Q: What does r2SCAN+rVV10 give for the band of the Hf-O stretch of OH bonded to Hf (mixed with the bend of OH bonded to Hf; one mode per cell) at the reacting site after the step Hf-O-H* + SiMe3(NMe2) → Hf-O-SiMe3* + HNMe2 (earlier: HfCl4 binds at O-H and loses Cl as HCl, then H2O replaces the grafted group's Cl with OH, releasing HCl (three times)) on α-cristobalite SiO2(101) with 4.9 single silanols per nm² (1.6 nm² cell) (remark: not checked against measurements; the product may have lower forms)?
A: The infrared intensity I_⊥ (per cell, field perpendicular to the surface plane) is 1.2 km/mol.